At the vdW-DF3-opt1 level, the Be_Ir defect in D019 MoIr3 (on 1 of 18 sublattice sites) (remark: doubtful: it includes the strain energy of another functional's geometry) shows a substitution energy E_sub of 0.6 eV.